When calcium sulphosilicate in #62 is calculated with r2SCAN meta-GGA, the electron Frohlich coupling is 3.07, the electron polaron binding is 180 meV, the electron polaron mass is 1.1 m_e and the mean longitudinal polar phonon is 56 meV.